Calculated properties

| Compound | Symmetry | System | Method | Result | measured |
|---|---|---|---|---|---|
| gallium mononitride | P6$_3$/mmc | - | rev-vdW-DF2 | calculated electronic band gap 1.2 eV | GaN (phase not stated): band gap = 3.5 eV (2 K, unstrained, undoped, free-exciton photoluminescence) |
| In2Ga2SSe3 | P3m1 | -3% uniaxial strain along [11-20], other dimensions held | SevenNet-0+D3(BJ) (machine-learned potential) | strain-induced change in total energy 5.527 meV per atom; σ$_{uniaxial}$ (tensile > 0) -2.299 GPa | - |
| In$_3$Ga$_2$P$_4$As | R3m | - | MACE-MPA-0 (machine-learned potential) | bulk modulus K 66 GPa | - |
| Sc$_6$FeSb$_2$ | P$\bar{6}$2m | -3% biaxial strain in the (0001) plane | WC | mean density of states in a window of roughly ±0.2 eV centred on E$_F$ 0.894 states/eV per atom; strain-induced change in total energy 18.20 meV per atom; half-trace of the in-plane stress tensor (compression negative) -4.783 GPa | - |